Within r2SCAN, Os solute in Al₃Ru₂ (#139) (chemical potentials bounded by the elemental phases or spontaneous vacancy formation, competing compounds not considered) (remark: this method missed its lab check; this route is in doubt) is found to have a Ru-rich equilibrium activation enthalpy of diffusion via V_Ru, with its most stable site as the zero of energy of 5.93 eV, a Q (V_Al mechanism, equilibrium, Ru-rich, from the most stable site) of 3.35 eV, a Q (V_Ru mechanism, equilibrium, Al-rich, from the most stable site) of 4.02 eV and an Al-rich equilibrium activation enthalpy of diffusion via V_Al, with its most stable site as the zero of energy of 7.82 eV.
K solute in TiRu (#221) (chemical potentials bounded by the elemental phases or spontaneous vacancy formation, competing compounds not considered) was studied in optB86b-vdW on r2SCAN geometries (remark: the same calculation in r2SCAN missed its lab check), where its Ru-rich equilibrium activation enthalpy of diffusion via V_Ru, with its most stable site as the zero of energy equals 8.52 eV and its Q (V_Ru mechanism, equilibrium, Ti-rich, from the most stable site) equals 4.57 eV.